Calculations on Y3Ni4As4 (space group Immm) with r2SCAN meta-GGA yield a total magnetic moment per atom of 0.00 μ_B/atom. Calculations on monoclinic As2Ba2Ge (space group P21/c, #14) with r2SCAN meta-GGA yield a total magnetic moment per atom of 0.00 μ_B/atom. Calculations on Nb4GaC2 (space group P63/mmc) with r2SCAN meta-GGA yield a total magnetic moment per atom of 0.00 μ_B/atom. With r2SCAN meta-GGA, we obtain for hexagonal GaHfPt (space group P-62c, #190) a total magnetic moment per atom of 0.00 μ_B/atom. With r2SCAN meta-GGA, we obtain for hexagonal Al2Hf6Ni (space group P-62m, #189) a total magnetic moment per atom of 0.00 μ_B/atom. With r2SCAN meta-GGA, we obtain for BaNi2As4 (space group Fddd) a total magnetic moment per atom of 0.00 μ_B/atom. With r2SCAN+rVV10, we obtain for tetragonal AsCdNa (space group P4/nmm, #129) a total magnetic moment per atom of 0.00 μ_B/atom. Calculations on hexagonal As4MgNi6 (space group P-6m2, #187) with r2SCAN meta-GGA yield a total magnetic moment per atom of 0.00 μ_B/atom. Calculations on η′-Cu6Sn5 with r2SCAN meta-GGA yield a total magnetic moment per atom of 0.00 μ_B/atom. Calculations on monoclinic ordered Hf0.5Ti0.5O2 (space group P2/c, #13) with r2SCAN meta-GGA yield a total magnetic moment per atom of 0.00 μ_B/atom. With r2SCAN meta-GGA, we obtain for monoclinic Al3NaO11Si3 (space group Cc, #9) a total magnetic moment per atom of 0.00 μ_B/atom. With r2SCAN meta-GGA, we obtain for BaAu (space group Pnma) a total magnetic moment per atom of 0.00 μ_B/atom. Calculations on monoclinic AlMn3Sc2 (space group C2, #5) with r2SCAN meta-GGA yield a total magnetic moment per atom of 0.00 μ_B/atom. Calculations on rhombohedral BGd (space group R-3m, #166) with r2SCAN meta-GGA yield a total magnetic moment per atom of 3.94 μ_B/atom. With r2SCAN meta-GGA, we obtain for hexagonal CHf2Zn (space group P63/mmc, #194) a total magnetic moment per atom of 0.00 μ_B/atom. With r2SCAN meta-GGA, we obtain for orthorhombic NiSbZr (space group Pnma, #62) a total magnetic moment per atom of 0.00 μ_B/atom. Calculations on monoclinic NbO4Tl (space group P2/c, #13) with r2SCAN meta-GGA yield a total magnetic moment per atom of 0.00 μ_B/atom. Calculations on double perovskite CrO6SbSr2 (space group C2/m, #12) with r2SCAN+U yield a total magnetic moment per atom of 0.00 μ_B/atom. With r2SCAN meta-GGA, we obtain for monoclinic Al2S2Te (space group Cc, #9) a total magnetic moment per atom of 0.00 μ_B/atom. With r2SCAN+U+rVV10, we obtain for cubic Mg3NiO4 (space group Pm-3m, #221) a total magnetic moment per atom of 0.00 μ_B/atom. With r2SCAN meta-GGA, we obtain for monoclinic As4CoNi (space group P2/m, #10) a total magnetic moment per atom of 0.00 μ_B/atom. With r2SCAN meta-GGA, we obtain for tetragonal Co7Fe3 (space group P4/mmm, #123) a total magnetic moment per atom of 2.18 μ_B/atom. With r2SCAN+rVV10, we obtain for SbB3O6 (space group C2) a total magnetic moment per atom of 0.00 μ_B/atom. Calculations on monoclinic Co2Ni5 (space group C2/c, #15) with r2SCAN meta-GGA yield a total magnetic moment per atom of 1.06 μ_B/atom.